Within DFT (PBEsol), NaNbO3 (sodium niobium oxide) (Amm2) (uniaxial strain ε = -1% along [010]) is found to have a longest center-to-vertex distance in the Nb coordination polyhedron of 2.104 Å and an average strain perpendicular to the loading direction of 0.291 %.